Calculated properties

crystal & case & theory & remark & result \\
\hline
methylated amorphous SiO2 (a model of SiOCH), with 2.8 Si-CH3 and 1.4 OH per nm² & reaction O-H* + Ru(EtCp)(dmpd) → O-Ru(EtCp)* + Hdmpd (Ru(EtCp)(dmpd) = (2,4-dimethylpentadienyl)(ethylcyclopentadienyl)ruthenium) at a full inhibitor layer of (dimethylamino)trimethylsilane (bound by SiMe3(NMe2) + H* → SiC3H9* + C2H7N; 0.7 per nm²), 1.45 nm² cell, gas at 10 Pa & transition-state theory on ωB97M-V//r2SCAN+rVV10 & not checked against measurements; from a constrained structure, not a true saddle; one patch of a glass that a learned potential made; the slab may have a lower form; the top may be a constrained point on the way into the layer; with estimated vibrations & Arrhenius activation energy of the reaction from the adsorbed state (250 °C) 1.78 eV; log10 of the rate constant of the reaction from the adsorbed state in s⁻¹ (250 °C) -3.5; log10 of the reverse rate constant in s⁻¹ (250 °C) 4.7; log10 of the reaction probability per collision (250 °C) -15.8 \\
a-Al$_2$O$_3$ with a surface OH coverage of 7.2 per nm² & reaction [C6H6N]* + Mo(CO)6 → [C6H6N]Mo(CO)5* + CO at a full inhibitor layer of aniline (bound by aniline + OH* → C6H6N* + H2O; 4.5 per nm²), 1.11 nm² cell, gas at 10 Pa & transition-state theory on HSE06-D3(BJ)//r2SCAN+rVV10 & not checked against measurements; from a constrained structure, not a true saddle; one patch of a glass that a learned potential made; the slab has a lower form; with estimated vibrations & Arrhenius activation energy of the reaction from the adsorbed state (250 °C) 6.43 eV; log10 of the rate constant of the reaction from the adsorbed state in s⁻¹ (250 °C) -49.7; log10 of the reaction probability per collision (250 °C) -63.4 \\
amorphous Si$_3$N$_4$ film surface with NH$_2$ and NH site densities of 4.3 and 4.3 nm⁻², respectively & reaction C5H7O2* + H2 → Hacac + H* at a full inhibitor layer of acetylacetone (enol) (bound by Hacac + NH2* → C5H7O2* + NH3; 3.4 per nm²), 1.16 nm² cell, gas at 10 Pa & transition-state theory on optB88-vdW//r2SCAN+rVV10 & r2SCAN+rVV10 missed its lab check on layers' densities and losses; a higher saddle may lie on the way; its edge-sharing tetrahedra may be unusually reactive; one patch of a glass that a learned potential made; the slab has a lower form & Arrhenius activation energy of the reaction from the adsorbed state (250 °C) 2.06 eV; log10 of the rate constant of the reaction from the adsorbed state in s⁻¹ (250 °C) -9.4; log10 of the reverse rate constant in s⁻¹ (250 °C) -4.5; log10 of the reaction probability per collision (250 °C) -22.0 \\
bare Ru(0001) & reaction C4H9S* + H2O → BuSH + OH* at a full inhibitor layer of butanethiol (bound by BuSH → C4H9S* + ½ H2; 5.7 per nm²), 1.57 nm² cell, gas at 10 Pa & transition-state theory on rev-vdW-DF2//r2SCAN+rVV10 & r2SCAN+rVV10 missed its lab check on layers' densities and losses; a higher saddle may lie on the way & Arrhenius activation energy of the reaction from the adsorbed state (250 °C) 0.93 eV; log10 of the rate constant of the reaction from the adsorbed state in s⁻¹ (250 °C) 2.6; log10 of the reverse rate constant in s⁻¹ (250 °C) 12.8; log10 of the reaction probability per collision (250 °C) -16.9 \\
clean (110) facet of W & reaction HfCl4 → HfCl3* + Cl* at a full inhibitor layer of C6H6 (bound by C6H6 → C6H5* + ½ H2; 2.7 per nm²), less one molecule per cell,, 1.48 nm² cell, gas at 10 Pa & transition-state theory on rev-vdW-DF2//r2SCAN+rVV10 & not checked against measurements; from a constrained structure, not a true saddle; with estimated vibrations & Arrhenius activation energy of the reaction from the adsorbed state (250 °C) 0.04 eV; log10 of the rate constant of the reaction from the adsorbed state in s⁻¹ (250 °C) 12.8; log10 of the forward rate per site in s⁻¹, ignoring the reverse reaction (250 °C) 4.1 \\